According to r2SCAN + harmonic transition-state theory, vacant O site near the junction of GeO2 with the (001) surface of Ge (1.9 Å into the amorphous GeO2 from interface 1, total charge 0, reaction: Ge-Ge + HF → Ge-F + H-Ge) (remark: one path at one site in one model; an end point may not be fully relaxed; the products have a lower arrangement; only H's modes are counted; no tunnelling; not checked against measurements) has a kH/kD for the reverse reaction at 125 °C of 2.6 and a kH/kD for the reverse reaction at 400 °C of 1.9.